Simulation summary

compound & system & theory & remark & result \\
\hline
amorphous phase of In-Ga-Zn-O with 2:1:2 cation stoichiometry & mean spectrum of 8 random O atoms, pristine, quenched model 6, 1 eV broadening, energies calibrated against the measured ZnO peak & LAK with a full core hole on r2SCAN geometries & not checked against measurements; a learned potential made the glass & σ_peak (O K-edge absorption, 1st of 2 peaks) 0.91 Mb; O K-edge XANES peak height (absolute cross section, 2nd of 2 peaks) 0.69 Mb \\
amorphous phase of In-Ga-Zn-O with 3:2:1 cation stoichiometry & O atom (bonded to 2 In and 1 Ga; 3.15 Å from the defect) at an O vacancy (charge 0; the missing O was bonded to 3 In and 1 Ga; nearest metals In at 1.9 Å, In at 2.1 Å, In at 2.4 Å, Ga at 2.4 Å and Ga at 3.7 Å) & r²SCAN & not checked against measurements; a learned potential made the glass; it may ionize in a larger cell; with the core hole its sign may differ & initial-state O 1s core-level shift (CLS) from the mean O binding energy in the defect-free film -0.57 eV; initial-state ΔBE(O 1s) vs. the same atom without the defect 0.06 eV \\